Calculated properties

[r²SCAN+rVV10] Sr3Ge2Se7 (P21/c), (10-2) slab: surface energy = 0.53 J/m²
[r²SCAN+rVV10] magnesium metaniobate (P42/mnm), treated as non-magnetic: density = 4.99 g/cm³, cohesive energy = 6.61 eV/atom [observed: MgNb2O6 (columbite, Pbcn): density 5.04 g/cm³]
[r²SCAN] Ag3AuO2 (R-3m): volume = 17.8 Å³ per atom
[HSE] Ti2VO5 (C2/c): volume = 10.6 Å³ per atom
[GGA-PBEsol] MgPd2Ag (I4/mmm): bulk modulus = 133 GPa
[r²SCAN+rVV10] LiGdTe2 (R-3m): volume = 28.9 Å³ per atom
[r²SCAN] IrGe (Pnma): shear modulus = 70 GPa, Young's modulus = 186 GPa
[the study of adsorption in HSE06 (starting from r²SCAN's structures)] Ni2As (P-62m), (10-11) surface: adsorption energy of C by HSE06 = 2.565 eV, adsorption energy of CH3 by HSE06 = 0.58 eV, adsorption energy of C less that of CH3 by HSE06 = 1.99 eV